Calculated properties

PBE+U predicts that the (001) surface of rutile VO2 (P42/mnm) (7.1 Å film) has a highest spin magnetic moment among all atomic sites of 1.232 μ_B.
DFT-PBEsol predicts that a neutral Si-on-Ge antisite (site 1 of 3) in W4Ge3Si5 (Cm) (36-atom cell, from the pure elements) has an E_form of -0.66 eV.